First-principles data

formula; system; functional; remark; elastic constant C11 [GPa]; elastic constant C22 [GPa]; elastic constant C33 [GPa]; elastic constant C23 [GPa]; elastic constant C13 [GPa]; elastic constant C12 [GPa]
HfO₂:Gd (Pca2₁, 6.25% cation-site substitution, 1.56% of O sites vacant for charge balance); zero external stress, one Hf₃₀Gd₂O₆₃ SQS supercell, one domain, index 1 for the long axis and 3 for the polar axis, pointing along P relative to fluorite; GGA-PBEsol; not checked against measurements; 367; 376; 372; 126; 116; 147